{"compound": "Ge7Sn", "space_group": "Pmn21", "method": "r²SCAN", "length of lattice vector a [angstrom]": 4.084, "unit cell dimension b [angstrom]": 13.47, "c-axis length [angstrom]": 7.075}